Simulation summary

| compound | space group | case | functional | nearest H–Cu separation [Å] |
|---|---|---|---|---|
| copper | Fm-3m | interstitial H paired with Si substituting for Cu, supercell of 108 sites, pair distance 2.19 Å, 4 shared host neighbours, H with 5 neighbouring Cu | r²SCAN | 1.65 |